DFT results

PtPd [P-6m2] | PBEsol+DMFT | max. long-lived d moment (PM state): 0.113 Bohr magnetons | largest instantaneous d-shell magnetic moment: 0.751 Bohr magnetons | quasiparticle mass enhancement: 1.112